VNbTi<sub>2</sub>Ta<sub>4</sub>B<sub>8</sub> (#12)
functional: PET-OMat-S (machine-learned potential)
Hill-averaged shear modulus G<sub>H</sub>: 120.0 GPa
polycrystalline Young's modulus (Hill): 305.1 GPa
highest Γ-point phonon frequency of the simulation cell: 689.0 cm-1
mixing energy relative to Ta<sub>2</sub>TiVB<sub>4</sub> and Ta<sub>2</sub>TiNbB<sub>4</sub> in the P2/m structure: 4.789 meV atom⁻¹

ZnCdGeO<sub>4</sub> (#51)
functional: PBEsol
Hill-averaged shear modulus G<sub>H</sub>: 60.65 GPa
polycrystalline Young's modulus (Hill): 161.2 GPa
highest Γ-point phonon frequency of the simulation cell: 754.4 cm-1
Poisson's ratio (Voigt–Reuss–Hill average): 0.329
speed of sound (longitudinal, polycrystalline): 6.147 km s⁻¹
shear sound speed (polycrystalline): 3.103 km s⁻¹

Pt<sub>3</sub>PdSc<sub>4</sub>Sb<sub>4</sub> (#215)
functional: MACE-MPA-0 (machine-learned potential)
Hill-averaged shear modulus G<sub>H</sub>: 46.67 GPa
polycrystalline Young's modulus (Hill): 122.5 GPa
highest Γ-point phonon frequency of the simulation cell: 206.7 cm-1
mixing energy relative to ScPdSb and ScPtSb in the F-43m structure: 2.173 meV atom⁻¹
Poisson's ratio (Voigt–Reuss–Hill average): 0.312
speed of sound (longitudinal, polycrystalline): 4.432 km s⁻¹

AlGaS<sub>3</sub> (#9)
functional: PET-MAD-S 1.6 (machine-learned potential)
Hill-averaged shear modulus G<sub>H</sub>: 25.32 GPa
polycrystalline Young's modulus (Hill): 61.89 GPa
Poisson's ratio (Voigt–Reuss–Hill average): 0.222
speed of sound (longitudinal, polycrystalline): 4.923 km s⁻¹
shear sound speed (polycrystalline): 2.942 km s⁻¹
Debye temperature Θ<sub>D</sub> from the average sound velocity: 346.5 K

GeC3 (P-4m2)
functional: PBEsol
Hill-averaged shear modulus G<sub>H</sub>: 230.5 GPa
polycrystalline Young's modulus (Hill): 539.0 GPa
Poisson's ratio (Voigt–Reuss–Hill average): 0.169
speed of sound (longitudinal, polycrystalline): 10.48 km s⁻¹
shear sound speed (polycrystalline): 6.615 km s⁻¹
Debye temperature Θ<sub>D</sub> from the average sound velocity: 1059 K

HfTiSi4 (F222)
functional: PET-OMat-S (machine-learned potential)
Hill-averaged shear modulus G<sub>H</sub>: 91.15 GPa
polycrystalline Young's modulus (Hill): 222.9 GPa

Sn<sub>3</sub>Cu<sub>2</sub>Ag<sub>2</sub>Ni<sub>8</sub>Sb (#139)
functional: PET-OMat-S (machine-learned potential)
Hill-averaged shear modulus G<sub>H</sub>: 32.17 GPa
polycrystalline Young's modulus (Hill): 89.64 GPa
highest Γ-point phonon frequency of the simulation cell: 236.8 cm-1
mixing energy relative to Ni<sub>4</sub>AgCuSn<sub>2</sub> and Ni<sub>4</sub>AgCuSb<sub>2</sub> in the P4/mmm structure: -8.920 meV atom⁻¹
Poisson's ratio (Voigt–Reuss–Hill average): 0.393

In<sub>3</sub>Sc<sub>4</sub>N<sub>7</sub> (#166)
functional: MACE-MPA-0 (machine-learned potential)
Hill-averaged shear modulus G<sub>H</sub>: 115.2 GPa
polycrystalline Young's modulus (Hill): 282.9 GPa
C<sub>11</sub>: 354.0 GPa
C<sub>12</sub>: 100.0 GPa
C<sub>13</sub>: 81.83 GPa
C<sub>33</sub>: 328.5 GPa